* YAP (yttrium orthoaluminate), (001) facet, 7.7 Å thick: BEEF-vdW (remark: doubtful: it includes the strain energy of another functional's geometry) surface formation energy 1.46 J/m2
* Ba<sub>2</sub>Nb<sub>5</sub>O<sub>9</sub> in P4/mmm, substitutional Ta on the Ba site, 1 of 4 replaced: WC D(E) averaged from about 0.4 eV below to about 0.4 eV above E<sub>F</sub> 0.225 states/eV per atom
* magnesium metagermanate ilmenite, substitutional Ni on the Mg site, 1 of 8 replaced: PBEsol net magnetic moment of the simulation cell (spin only) 1.999 μ_B, highest spin moment of any atom 1.547 μ_B, median photon energy hν for optical transitions 10.15 eV
* Ba2SrCaSe2S2 in P2/m: HSE06 mass density 4.224 g/cm3, mean nearest-neighbor separation 3.079 Å, cell parameter a 7.677 Å, lattice constant b 4.412 Å, c-axis lattice parameter 7.697 Å, conventional-cell β 109.7 °
* Sr<sub>2</sub>IrRh<sub>3</sub> in R-3m: PBEsol D(E) averaged from about 0.4 eV below to about 0.4 eV above E<sub>F</sub> 1.162 states/eV per atom
* Co3PtPd2 in P3m1, Zn substituting for Pd (site 1 of 2), 25% Zn: LDA D(E) averaged from about 0.4 eV below to about 0.4 eV above E<sub>F</sub> 1.137 states/eV per atom, spin polarization near E<sub>F</sub> -55.50 %, net magnetic moment of the simulation cell (spin only) 11.33 μ_B, highest spin moment of any atom 1.864 μ_B
* K<sub>2</sub>SrSnBr<sub>6</sub> in R3, neutral K interstitial, pure-element reservoirs, 30-atom supercell: r2SCAN+D3(BJ) (remark: doubtful: it includes the strain energy of another functional's geometry) defect formation enthalpy ΔH<sub>f</sub> -0.52 eV
* AgGaSTe in I2<sub>1</sub>2<sub>1</sub>2<sub>1</sub>, substitutional Bi on the Te site, 1 of 8 replaced: r2SCAN energy of substitution 1.53 eV
* Ni<sub>6</sub>Ga<sub>8</sub>Al(0001) slab in R-3, 9.7 Å thick: PBEsol theoretical energy band gap 0.00 eV
* CsRbAuCl(11-20) slab in R3m, 14.4 Å thick: r2SCAN+D3(BJ) surface formation energy 0.27 J/m2
* Sc<sub>2</sub>SeS in P6<sub>3</sub>/mmc: HSE06 D(E) averaged from about 0.4 eV below to about 0.4 eV above E<sub>F</sub> 0.308 states/eV per atom
* Sr3Cu3Zn8 in Immm, Al substituting for Zn (4-fold site), 6.25% Al: r2SCAN D(E) averaged from about 0.4 eV below to about 0.4 eV above E<sub>F</sub> 0.416 states/eV per atom
* ScHf<sub>3</sub>Al<sub>8</sub> in Cm: TASK D(E) averaged from about 0.4 eV below to about 0.4 eV above E<sub>F</sub> 0.296 states/eV per atom
* CuGePS(11-20) slab in R3m, 9.3 Å thick: PBEsol (remark: doubtful: the gap is so narrow that the bands may be crossed or inverted) theoretical smallest direct gap 0.531 eV
* Cu<sub>6</sub>GaO<sub>8</sub> in I4/mmm: PBEsol D(E) averaged from about 0.4 eV below to about 0.4 eV above E<sub>F</sub> 0.439 states/eV per atom
* Sr2BaCa3N2Sb2 in Fmmm: LDA mixing energy relative to SrCa<sub>2</sub>NSb and SrBa<sub>2</sub>NSb in the P4/mmm structure 22.87 meV/atom